Calculated properties

1. pristine ruthenium (0001) substrate, F atom (bonded to Ti, and to Ru of the surface; F-Ti 1.91 Å, F-surface Ru 2.13 Å) of intact adsorbed TiF4, coverage 0.99 per nm²: r2SCAN ΔSCF on r2SCAN+rVV10 geometries (remark: its lab check passed, but had no case like this) F 1s binding energy (referenced to the Fermi level, calibrated to one measured line) 684.11 eV
2. La-doped HfO₂/SiO₂ dielectric stack on the (001) surface of silicon, added F atom (bonded to 1 Si at 1.59 Å; 0.9 Å into the amorphous SiO2 from the Si/SiO2 interface at the channel's lower face) at a Si dangling bond (backed by two Si and one O) with added F (charge 0; 0.2 Å into the amorphous SiO2 from the Si/SiO2 interface at the channel's lower face) in a stack: PBEsol ΔSCF on HSE06 geometries (remark: atoms' shifts narrowly missed their lab check; one small model of the interface) Si-VBM-referenced F 1s binding energy E_b with single-line calibration to experiment 685.66 eV
3. pristine aluminum (111) substrate, F atom (bonded to Mo, and to Al of the surface; one of 3 alike) of intact adsorbed MoF6, coverage 0.91 per nm²: r2SCAN ΔSCF on r2SCAN+rVV10 geometries (remark: its lab check passed, but had no case like this; at best metastable, as a reacted form is lower) F 1s binding energy (referenced to the Fermi level, calibrated to one measured line) 685.31 eV
4. amorphous InGaZnO₄ capped with amorphous Al₂O₃, added F atom (bonded to 1 Al at 1.81 Å and 1 Ga at 1.91 Å with an angle of 120°; 0.9 Å into the amorphous Al2O3 from the interface) at an O vacancy with added F (charge +1; 0.9 Å into the amorphous Al2O3 from the interface) in a stack: HSE06 ΔSCF (remark: atoms' shifts narrowly missed their lab check; one small model of the interface; includes a wider rearrangement of the stack; atoms move off their sites) core-level F 1s binding energy (on a scale that puts the mean O 1s line of the amorphous Al2O3 at 531 eV, calibrated to one measured line of each element) 686.63 eV
5. hydroxylated anatase TiO₂(001) at a terminal OH coverage of 4.7 nm⁻², F atom (bonded to Xe; accepting an H bond from O) of intact adsorbed XeF2, coverage 0.78 per nm²: r2SCAN ΔSCF on r2SCAN+rVV10 geometries (remark: its lab check passed, but had no case like this; the real surface's full reconstruction is left out; at best metastable, as a reacted form is lower; less sure, as electrons probably drifted into a level that the hole pulls down) BE(F 1s) relative to E_vac of the surface prior to adsorption (single-line experimental calibration) 690.62 eV
6. 4H-SiC(0001) surface whose top silicon atoms each carry one chemisorbed OH, F atom (in F5W; bonded to W) of the adsorbed product of the step O-H* + WF6 → O-WF5* + HF, coverage 1.02 per nm²: HSE06 ΔSCF on r2SCAN+rVV10 geometries (remark: its lab check passed, but had no case like this; an idealized termination; the product may have lower forms; less sure, as electrons probably drifted into a level that the hole pulls down) BE(F 1s) relative to E_vac of the surface prior to adsorption (single-line experimental calibration) 690.11 eV
7. bare Pnma-NiSi(010) (shortest cell edge along b), F atom (bonded to S, and to Ni of the surface) of intact adsorbed SF4, coverage 0.89 per nm²: RPBE ΔSCF on r2SCAN+rVV10 geometries (remark: its lab check passed, but had no case like this; the thin slab distorts; the surface is metastable, as it has a lower form; at best metastable, as a reacted form is lower) F 1s binding energy (referenced to the Fermi level, calibrated to one measured line) 683.83 eV
8. α-cristobalite SiO₂(101) surface with 2.4 OSi(CH3)3 and 2.4 OH groups per nm², F atom (bonded to Si; one of 2 alike) of intact adsorbed SiF2, coverage 0.61 per nm²: r2SCAN ΔSCF on r2SCAN+rVV10 geometries (remark: its lab check passed, but had no case like this; one of several forms of this termination; at best metastable, as a reacted form is lower) BE(F 1s) relative to E_vac of the surface prior to adsorption (single-line experimental calibration) 690.68 eV